Computed values

PET-OMAD-S (machine-learned potential) gives ZrTiS4 (Imma) an enthalpy of mixing ΔH_mix from the Fd-3m end members TiS2 and ZrS2 of 14.05 meV/atom.